Task: estimate the MACE-MPA-0 (machine-learned potential) result for Ti<sub>5</sub>Al<sub>2</sub>C<sub>3</sub> (R-3m, rhombohedral) ((0001) plane strained biaxially by +1%).
Answer: cell volume per atom 13 Å^3/atom